Calculated properties

CCSD(T)//ωB97X-D3(BJ) gives the gas-phase dissociation SiF3(OiPr) → SiF2(OiPr) + F (remark: not checked against measurements) a bond dissociation energy at 0 K of 7.11 eV.

PBE0-D3(BJ)//ωB97X-D3(BJ) predicts that the gas-phase dissociation AlBr3(py) → AlBr2(py) + Br (py: pyridine) (remark: not checked against measurements) has a bond dissociation energy at 0 K of 4.46 eV.

r²SCAN-D4//ωB97X-D3(BJ) predicts that the reaction IrH(CO)(g) → IrH(g) + CO(g) (remark: not checked against measurements; includes a large, rough spin-orbit shift) has a bond dissociation energy at 0 K of 2.81 eV.

r²SCAN-D4//ωB97X-D3(BJ) predicts that the gas-phase dissociation SiH3(OSiMe3) → SiH3 + OSiMe3 (remark: not checked against measurements) has a bond dissociation energy at 0 K of 5.16 eV.

r²SCAN-D4//ωB97X-D3(BJ) gives the gas-phase dissociation PCl2(OiPr) → PCl(OiPr) + Cl (remark: not checked against measurements) a bond dissociation energy at 0 K of 3.54 eV.

CCSD(T)//ωB97X-D3(BJ) gives the gas-phase dissociation GaMe2F → GaMe2 + F (remark: not checked against measurements) a bond dissociation energy at 0 K of 5.90 eV.

ωB97M-V//ωB97X-D3(BJ) predicts that the gas-phase dissociation Ir(allyl)(CO)2 → Ir(CO)2 + allyl (remark: not checked against measurements) has a bond dissociation energy at 0 K of 3.35 eV.

ωB97M-V//ωB97X-D3(BJ) gives the gas-phase dissociation SeCl(OMe) → Se(OMe) + Cl (remark: not checked against measurements) a bond dissociation energy at 0 K of 2.64 eV.

r²SCAN-D4//ωB97X-D3(BJ) gives the gas-phase dissociation OiPr → MeCHO + CH3 (parent molecule: isopropoxyl radical) (remark: not checked against measurements) a bond dissociation energy at 0 K of 0.27 eV.

r²SCAN-D4//ωB97X-D3(BJ) gives the vapor-phase elimination of atomic Cl from PCl₂(SH) to give PCl(SH) (remark: not checked against measurements) a bond dissociation energy at 0 K of 3.20 eV.

r²SCAN-D4//ωB97X-D3(BJ) predicts that the gas-phase dissociation AlMe2(NSi2H6) → AlMe(NSi2H6) + CH3 (remark: not checked against measurements) has a bond dissociation energy at 0 K of 3.27 eV.

r²SCAN-D4//ωB97X-D3(BJ) predicts that the gas-phase dissociation Si(NMe2)3(OEt) → Si(NMe2)2(OEt) + NMe2 (remark: not checked against measurements) has a bond dissociation energy at 0 K of 3.88 eV.

ωB97M-V//ωB97X-D3(BJ) predicts that the gas-phase dissociation Rh(hfac)(CO) → Rh(hfac) + CO (hfac: hexafluoroacetylacetonato) (remark: not checked against measurements; far from the other functionals; a ground state's spin is unsure) has a bond dissociation energy at 0 K of 1.88 eV.

B2GP-PLYP-D3(BJ)//ωB97X-D3(BJ) predicts that the vapor-phase elimination of atomic Cl from B(CF₃)Cl₂ to give B(CF₃)Cl (remark: not checked against measurements) has a bond dissociation energy at 0 K of 5.17 eV.

B2GP-PLYP-D3(BJ)//ωB97X-D3(BJ) gives the vapor-phase elimination of atomic F from ZrF₄ to give ZrF₃ (remark: not checked against measurements) a bond dissociation energy at 0 K of 6.71 eV.

ωB97M-V//ωB97X-D3(BJ) gives the gas-phase dissociation AgCl(CO) → AgCl + CO (remark: not checked against measurements) a bond dissociation energy at 0 K of 0.97 eV.